formula & space group & system & method & result \\
\hline
Sr2MgPbS4 & P2/m & - & PET-OMAD-S (machine-learned potential) & lowest zone-center optical phonon frequency (negative if imaginary) 61.07 cm⁻¹ \\
CNH6F & R3m & - & r2SCAN+D3(BJ) & lowest zone-center optical phonon frequency (negative if imaginary) 117.7 cm⁻¹ \\
ordered Si0.5Ge0.5 & P3m1 & (0001) in-plane biaxial strain of +4.5%, no out-of-plane cell relaxation & Tersoff (force field) & lowest zone-center optical phonon frequency (negative if imaginary) 67.32 cm⁻¹ \\
SnBiO2Cl & I4mm & - & r2SCAN+rVV10 & lowest zone-center optical phonon frequency (negative if imaginary) 90.62 cm⁻¹; lattice thermal conductivity at 300 K, averaged over x, y and z 5.604 W m-1 K-1; phonon thermal conductivity perpendicular to the c-axis at 300 K 7.828 W m-1 K-1; κ_L,c(300 K) 1.157 W m-1 K-1; average lattice thermal conductivity of the isotopically pure crystal at 300 K 5.646 W m-1 K-1 \\